1. Hf(CH3O)(MeCp)(CH3) adsorbed on Hf/N-terminated HfN(100): rev-vdW-DF2 (remark: this method missed its lab check) ΔE_form (ref. Hf(s), CH4(g), H2O(g), H2(g)) 3.59 eV
2. a free-standing (110) film of 4 cation layers cut from non-polar orthorhombic (Pbcn) Hf0.5Zr0.5O2, indexed on a 5.0 × 5.7 × 5.2 Å cell, Hf and Zr in alternate planes, with 3 H2O taken up on each face per 39 Å² cell: LDA on r2SCAN+rVV10 geometries (remark: not checked against measurements; it may have no barrier to the lower form; only metastable) formation energy relative to monoclinic P21/c bulk and gas-phase H2O at 0 K 7.8 meV per cation
3. clean Ti(0001), surface Ti atom (bonded to 9 Ti, and to O and C of the adsorbate; level with the adsorbate-free surface's top heavy atom; one of 2 alike) beside reacted HCOOH (split into CHO2 (on Ti) and H (on Ti)), coverage 0.84 per nm²: PBEsol ΔSCF on r2SCAN+rVV10 geometries (remark: its lab check passed, but had no case like this; other products may be lower) Ti 2p3/2 binding energy (referenced to the Fermi level, calibrated to one measured line) 453.78 eV, Ti 2p3/2 binding energy shift relative to the substrate peak 0.04 eV
4. LiIr3 (space group Imm2), (101) top surface, current along [11-1], single crystal with fully diffuse surfaces: r2SCAN + a Boltzmann size-effect model (remark: not checked against measurements; its bulk resistivity comes from a calculation that missed its lab check) thin-film resistivity at 295 K and 5 nm thickness 30.6 μΩ·cm, thin-film resistivity at 295 K and 10 nm thickness 25.8 μΩ·cm, thin-film resistivity at 295 K and 20 nm thickness 23.2 μΩ·cm
5. amorphous oxide with a metal composition of In:Ga:Zn = 1:3:2, O atom (bonded to 2 Ga and 1 Zn; 3.63 Å from the defect) at an O vacancy holding one H (charge +1; as H on metal; the missing O was bonded to 2 Ga and 1 Zn; nearest metals Ga at 1.8 Å, Zn at 2.0 Å, Ga at 2.8 Å, Zn at 3.3 Å and Ga at 3.5 Å): DFT-r2SCAN (remark: such values missed their lab check; a learned potential made the glass; includes a lasting rearrangement of the glass) ¹⁷O NMR quadrupolar coupling parameter C_Q 5.71 MHz, quadrupolar asymmetry 0.52
6. 4H-silicon carbide, aluminum replacing silicon complexed with fluorine replacing carbon, 4H polytype, charge +2, on the C site with 4 Si at 1.89 Å and the Si site with 4 C at 1.89 to 1.90 Å, atom: F with 2 Si at 1.89 to 2.35 Å and 1 Al at 2.02 Å, part of the defect: r2SCAN ΔSCF (remark: such values missed their lab check, which had only other elements) F 1s core-level shift with respect to F_C in the +1 charge state 0.71 eV, initial-state contribution to the F 1s core-level shift relative to substitutional F on the C site in charge state +1 0.96 eV, final-state screening term in ΔEB(F 1s) relative to F_C(q = +1) -0.25 eV
7. amorphous In-Ga-Zn oxide (In:Ga:Zn = 1:2:1), In atom (neighbours O at 2.11, 2.19, 2.19, 2.26, 2.29 and 2.35 Å; nearest metal Ga at 3.12 Å; 4.2 Å from the defect) at an O vacancy with one H 3.7 Å away (charge 0; as H on metal; the missing O was bonded to 1 In and 2 Ga; the metals nearest to the vacant site are In at 1.7 Å, Ga at 1.8 Å, In at 2.7 Å, Ga at 2.8 Å and Ga at 3.2 Å): LAK on r2SCAN geometries (remark: not checked against measurements; a learned potential made the glass; it may ionize in a larger cell; the isotropic part lacks core polarization; this form is never the stable one in HSE06) ¹¹⁵In isotropic hyperfine coupling constant 133 MHz, ¹¹⁵In hyperfine coupling tensor principal component (smallest in magnitude) 130 MHz, ¹¹⁵In hyperfine interaction along the principal axis of second-strongest coupling 130 MHz, A_max(¹¹⁵In) (hyperfine principal value of largest magnitude) 138 MHz
8. clean hexagonal La2O3(0001), O atom (bonded to H and C, and to La of the surface; donating an H bond to O) of intact adsorbed hexafluoroacetylacetone (enol), coverage 0.83 per nm²: PBEsol ΔSCF on r2SCAN+rVV10 geometries (remark: its lab check passed, but had no case like this; a little less sure, as it converged slowly) BE(O 1s) relative to E_vac of the surface prior to adsorption (single-line experimental calibration) 537.32 eV
9. GaAs(110), with one OH on each top Ga and one H on each top As, reaction O-H* + TiCl4 → O-TiCl3* + HCl (first ligand exchange), 1.35 nm² cell: ωB97M-V//r2SCAN+rVV10 (remark: not checked against measurements) adsorption energy before reaction, E(adsorbed) − E(separated) -1.22 eV, net reaction energy including product desorption, from separated reactants to separated products -0.79 eV, E(separated products, best site found) − E(separated reactants) -0.91 eV, E_rxn with the gaseous product still adsorbed, relative to the separated reactants -1.09 eV, desorption energy E_des (gaseous product) 0.29 eV
10. amorphous In-Zn-O with In:Zn = 2:1, In atom (bonded to 6 O; 3.58 Å from the defect) at an O vacancy with one H 3.7 Å away (charge -1; as H on metal; the missing O was bonded to 1 In and 2 Zn; the metals nearest to the vacant site are Zn at 1.7 Å, In at 1.8 Å, Zn at 1.8 Å, Zn at 3.0 Å and In at 3.4 Å): DFT-r2SCAN (remark: not checked against measurements; a learned potential made the glass; it may ionize in a larger cell; metals trap two of the electrons, and in HSE06 such forms are almost never as stable as charge +1; without the cell's charged background, about 0.2 eV higher per unit of positive charge; with the core hole its sign may differ) initial-state In 1s binding energy relative to the average for indium in the defect-free film 0.13 eV, initial-state contribution to the In 1s binding energy shift, referenced to the same atom with no defect present -0.04 eV
11. w-aluminum nitride, rhenium replacing aluminum, net spin 1 μB at charge -1 and 0 μB at charge -2, in a metastable form at charge -1: DFT-HSE06 (remark: such values missed their lab check) ΔE_rel at q = -1, initial geometry q = -2 0.84 eV, Huang–Rhys factor for lattice relaxation after the charge-state change -2 → -1, evaluated in charge state -1 27, effective vibrational energy ħΩ of the charge -1 state along the -1/-2 configuration coordinate 25 meV, ΔE_rel at q = -2, initial geometry q = -1 0.86 eV, Huang–Rhys factor for lattice relaxation after the charge-state change -1 → -2, evaluated in charge state -2 27, effective vibrational energy ħΩ of the charge -2 state along the -1/-2 configuration coordinate 26 meV
12. bare TiN(100) surface, N atom (in C2H6N; bonded to 2 C, and to Ti of the surface) of the adsorbed product of the step Zr(NMe2)4 → Zr(NMe2)3* + NMe2*, coverage 0.86 per nm²: PBEsol ΔSCF on r2SCAN+rVV10 geometries (remark: its lab check passed, but had no case like this; the program warned about the relaxation's electronic state; the product may have lower forms; the hole is probably overscreened in this small cell) N 1s binding energy (referenced to the Fermi level, calibrated to one measured line) 398.06 eV, N 1s binding energy shift relative to the substrate peak 0.62 eV
13. CoAl (space group Pm-3m), randomly placed Co atoms on Al sites, 2.8 per 100 lattice sites, or 6% of the Al sites, begun with parallel moments: r2SCAN on PBEsol geometries (remark: this functional tends to overestimate metals' moments) mean absolute local magnetic moment 0.28 μ_B, largest absolute magnetic moment on any atom 2.23 μ_B
14. Si2H6* + F* → SiH3SiH2* + HF* on Mo(321) (10.8 F/nm² precoverage), 1.11 nm² cell: RPBE//rev-vdW-DF2 (remark: an adsorbate has partly split; an adsorbed state may be short-lived; it may split as it lands; the barrier may be far too high, as the path may not begin at the reactant's lowest pose) ETS − EIS, with the reactants adsorbed separately as the initial state 1.64 eV
15. a single In adatom on monolayer 1T-SnS2: r2SCAN+rVV10 (remark: this method missed its lab check on metal adatoms; may depend on the cell and k-mesh) energy change on adsorbing an isolated atom on the surface (negative if bound) -2.363 eV
16. OH/Si(111)-(2×2) adatom/rest-atom reconstruction (bare), coverage 0.65 per nm², intact: r2SCAN+rVV10 (remark: the gap nearly closes, so it's sensitive to the cell and method) distortion energy of the surface on adsorption 0.38 eV, adsorbate deformation energy 0.00 eV, adsorbate-surface interaction energy E_int at the adsorbed geometry -4.84 eV, Ec^nl contribution to E_ads -0.06 eV, ΔZPVE upon adsorption 0.13 eV, maximum harmonic frequency of the adsorbate 3819 cm^-1
17. N vacancy with added O near the Si2N2O/Si(001) interface, 0.2 Å into the Si from interface 1: DFT-HSE06 (remark: one site in one model; the defect moves or rebonds away from this site; not checked against measurements) passivation reaction energy referenced to molecular O2 (EF at Si mid-gap, negative = exothermic) -5.08 eV, passivation reaction energy (negative if exothermic) from H2O, releasing H2, Fermi level at mid-gap of Si -2.46 eV
18. penetration of atomic phosphorus into the aluminum-terminated (100) surface of RuAl, 1.4 P atoms/nm², from its most stable site on the surface to that 2.15 to 4.3 Å deep: r2SCAN+rVV10 on rescaled rev-vdW-DF2 geometries (remark: not checked against measurements; the saddle leads to a state with a displaced host atom) ZPE-uncorrected overall barrier 4.39 eV
19. Hf(NEtMe)4 adsorbed on GaN(0001), with NH2 on three in four of the top Ga atoms and NH3 on the rest, coverage 0.95 per nm², intact: RPBE-D3//r2SCAN+rVV10 (remark: not checked against measurements; the slab has an unscreened polarization field) electronic adsorption energy ΔE_ads, exothermic negative -0.90 eV
20. TiSi2(001) (Strukturbericht C54, clean surface), Cl atom (bonded to Mo, and to Ti of the surface; one of 4 alike) of intact adsorbed MoCl5, coverage 0.64 per nm²: PBEsol ΔSCF on r2SCAN+rVV10 geometries (remark: its lab check passed, but had no case like this; the thin slab distorts; the surface is metastable, as it has a lower form; at best metastable, as a reacted form is lower) Cl 2p3/2 binding energy (referenced to the Fermi level, calibrated to one measured line) 198.64 eV
21. amorphous In-Ga oxide (In:Ga = 2:1), O atom (bonded to 3 In and 1 Ga; 2.59 Å from the defect) at an O vacancy (charge 0; the missing O was bonded to 2 In and 2 Ga; nearest metals In at 1.8 Å, Ga at 1.8 Å, In at 2.1 Å, Ga at 2.3 Å and Ga at 3.7 Å): DFT-r2SCAN (remark: such values missed their lab check; a learned potential made the glass) ¹⁷O NMR quadrupolar coupling parameter C_Q 4.07 MHz, quadrupolar asymmetry 0.69
22. HfSiO4 (hafnium silicate) (space group I41/amd), aluminum replacing silicon complexed with lanthanum replacing hafnium, charge -1, spin 1/2, about C1 symmetry, nucleus: O with 1 Al at 1.69 Å, 1 Hf at 2.02 Å and 1 La at 2.35 Å, 2.47 Å from the atom with the most spin: r2SCAN on HSE06 geometries ¹⁷O quadrupole coupling constant 2.75 MHz, Voronoi atomic spin population ρ 0.133 electrons
23. the reaction Zr(CH3C(CH2)CH3)F3* → ZrF3* + CH3C(CH2)CH3* on Al-terminated D023-ZrAl3(110): r2SCAN+rVV10//rev-vdW-DF2 (remark: the same calculation in rev-vdW-DF2 missed its lab check) Ea from the adsorbed reactant 1.49 eV
24. amorphous SiO2 layer between (110)-oriented tungsten electrodes with an additional 1.8 oxygen atoms per square nanometre, W atom (bonded to 1 O at 2.16 Å, 1 Si at 2.61 Å and 8 W at 2.65 to 3.25 Å; 2.0 Å from the defect's centre; in the electrode's outer plane) at an O vacancy (1.7 Å into the amorphous SiO2 from the electrode's outer plane) in a stack: r2SCAN ΔSCF (remark: atoms' shifts narrowly missed their lab check; one small model of the interface; the stack has a lower, rebuilt form) W 4f7/2 BE (vs. EF, calibrated to one measured line) 30.99 eV, W 4f core-level shift relative to the mean binding energy inside the defect-free electrode -0.11 eV
25. clean Ta(110), ordered monolayer of the phosphonic acid C4H11O3P (R-PO(OH)2 → RPO3H* + ½ H2, R = butyl): optB88-vdW on rev-vdW-DF2 geometries (remark: not checked against measurements; a small difference, which magnifies errors) reaction energy ΔEr per molecule inserted into the monolayer (from 4.35 to 5.21 molecules/nm², negative if downhill) -2.8 eV
26. polar orthorhombic (Pca21) ZrO2 with La on 6.25% of the cation sites and Ta on 6.25% of the cation sites, clamped to the polar phase's (001) plane at +2% biaxial strain, in its own lowest orientation, one quasi-random Zr28La2Ta2O64 cell: r2SCAN+rVV10 average QTAIM atomic charge of La 2.16 e, average QTAIM atomic charge of Zr 2.69 e, average QTAIM atomic charge of Ta 3.02 e, average QTAIM atomic charge of O -1.34 e
27. inward diffusion of N at the Si-terminated NbSi2(10-12) surface, 1.0 N atoms/nm², from its most stable site on the surface to that up to 2.15 Å deep: BEEF-vdW on rescaled rev-vdW-DF2 geometries (remark: not checked against measurements) ZPE-uncorrected overall barrier 1.89 eV
28. Si0.5Ge0.5(100)-(2×1), with one Cl on each dimer atom, one impact of a neutral 25 eV Ar atom, incident along the normal, aimed at a point 0.1 Å from the highest Si atom, on a line that passes 0.64 Å from Cl 1.9 Å above the top and 0.10 Å from Si at the top, slab at 0 K, depths below the host's highest atom, negative above it: r2SCAN molecular dynamics (remark: one trajectory, not a mean) Ek(slab) after 43.1 fs 17.95 eV, Ek(slab) after 60.6 fs 16.58 eV, Ek(slab) after 129.9 fs 7.19 eV, Ek(slab) after 255.3 fs 8.60 eV, Ek(slab) after 381.3 fs 8.37 eV, Ek(slab) after 465.3 fs 7.46 eV
29. diffusion of the pair of substitutional Cu and a vacancy on Ni sites along the Σ7 (321)[-111] symmetric tilt grain boundary in CsCl-type NiAl: DFT-r2SCAN (remark: not checked against measurements) ΔE_seg (reference: same defect in bulk NiAl, negative = segregation favored) -0.37 eV
30. sapphire (alumina), tantalum interstitial, charge +2, spin 1/2, about Ci symmetry, nucleus: Al with 6 O at 1.77 to 2.22 Å, 2.33 Å from the atom with the most spin, mean of 2 alike: DFT-HSE06 (remark: this charge is never the stable one) ²⁷Al quadrupolar coupling constant -10.9 MHz, η_EFG 0.10, Voronoi atomic spin population ρ 0.006 electrons, Ns↑ − Ns↓ in the atom's PAW sphere -0.003 electrons, p-projected spin magnetization within the atom's PAW sphere -0.001 electrons, d contribution to the site's PAW-sphere spin magnetisation 0.002 electrons
31. the product complex of the gas-phase ligand exchange NbH3F2 + SiH4 → NbH4F + SiH3F, singlet: PW6B95-D3(BJ)//ωB97X-D3(BJ) (remark: not checked against measurements) enthalpy relative to the separated reactants at 298 K -2.4 kJ mol⁻¹
32. Ge on Si's site near the interface of SiO2 on Si0.75Ge0.25(001) strained to Si, 3.3 Å into the amorphous SiO2 from interface 2, at a site bonded to 4 O, Fermi level at the VBM of Si0.75Ge0.25, against Ge and Si: HISS (remark: one site in one model; not checked against measurements) defect formation energy in charge state 0 3.81 eV